Calculated properties

formula & symmetry & functional & remark & magnetic moment [μB per atom] \\
\hline
LaIr2GaSn & P4/nmm & r2SCAN meta-GGA & - & 0.00 \\
copper iron oxide Cu$_{3}$FeO$_{4}$ & Ibam & r2SCAN meta-GGA & - & 0.00 \\
CuBiSrOSe$_{2}$ & P2$_{1}$/m & r2SCAN+rVV10 & - & 0.00 \\
chromium vanadium oxide Cr$_{2}$VO$_{5}$ & Cc & r2SCAN meta-GGA & - & 0.88 \\
gadolinium palladium oxide Gd$_{2}$Pd$_{2}$O$_{5}$ & P4$_{2}$/m & r2SCAN meta-GGA & - & 0.00 \\
Zr$_{3}$Te$_{2}$S$_{2}$Cl$_{4}$ & P2 & HSEsol & - & 0.00 \\
NeK$_{3}$Sb & Pm$\bar{3}$m & r2SCAN meta-GGA & - & 0.00 \\
barium calcium aluminum silicide Ba$_{2}$CaAl$_{3}$Si$_{3}$ & P$\bar{6}$2m & r2SCAN meta-GGA & - & 0.00 \\
U2MoB6 & Pbam & r2SCAN meta-GGA & - & 0.00 \\
H2Si3O6 & P43212 & r2SCAN meta-GGA & - & 0.00 \\
cesium calcium fluoride Cs$_{2}$CaF$_{4}$ & I4/mmm & DFT (PBE) & - & 0.00 \\
NaTi6H2Cl14 & P-3m1 & r2SCAN+rVV10 & the magnetic order is undecided & 0.13 \\